Simulation summary

According to ωB97M-V//ωB97X-D3(BJ), the dissociation of C₃H₆ into CH₃CHCH and H in the gas phase (parent molecule: propene) (remark: not checked against measurements) has a bond dissociation energy at 0 K of 4.74 eV.
At the scalar-relativistic r²SCAN level, a free pair of neutral nitrogen and lead atoms (lowest electronic state found, positive when Pb carries the partial positive charge) shows a dipole moment (1.1 Å apart) of -0.99 D, a dipole moment (1.2 Å apart) of 0.33 D, a dipole moment (1.3 Å apart) of 1.26 D, a dipole moment (1.4 Å apart) of 1.91 D, a dipole moment (1.5 Å apart) of 2.41 D and a dipole moment (1.6 Å apart) of 2.83 D.